Calculated properties

1. tungsten molybdenum oxide WMoO6, nanosheet, +1% uniaxial strain in its plane, at right angles to a shortest lattice vector: PBE (remark: doubtful) electron affinity (EA) 7.36 eV
2. In5P3As2 (R3m): PBEsol+D3 V/N 26.5 Å³ per atom
3. rubidium tantalum niobium oxide Rb2TaNbO6 (Fm-3m, No. 225), on the lattice of K2TaNbO6: WC theoretical Eg 1.73 eV
4. AlIn3P3As (Aem2, No. 39), +1% uniaxial strain along [010]: PBEsol effective mass of electrons 0.07 mₑ